Calculated properties

formula & space group & method & relative permittivity ε$_r$ (static, AMSET input) & effective polar optical phonon energy [meV] \\
\hline
Ag1 F1 Sr1 Te1 & No. 129 & phonons at Γ and the response to a field (r2SCAN) & 13.4 & 24 \\